Computed values

| compound | space group | method | remark | result |
|---|---|---|---|---|
| CsCrCl3 | C2/c | r2SCAN+U+rVV10 | - | average Bader charge of Cs 0.88 e; average Bader charge of Cr 1.36 e; average Bader charge of Cl -0.75 e |
| CuV6O15 | P-1 | r2SCAN+U | - | spin polarization of the density of states at the Fermi level -99 % |
| trigonal NdPrGeI$_{2}$ | P3m1, No. 156 | r2SCAN+rVV10 | 4f levels left out | computed band gap 0.25 eV |
| monoclinic C$_{3}$H$_{4}$N$_{6}$O$_{2}$ | P2$_{1}$/c, No. 14 | r2SCAN+rVV10 shifted to the HSE06 gap | - | E$_{onset}$ (direct absorption, α = 1/μm) 4.59 eV; computed absorption edge offset above E$_{g}$ 0.00 eV; E$_{onset}$ (direct absorption, α = 10/μm) 4.64 eV; α$_{direct}$ at λ = 589 nm 0.00 per μm; limiting efficiency of a 0.5-micrometre-thick solar cell based on the direct absorption spectrum 0.0 % |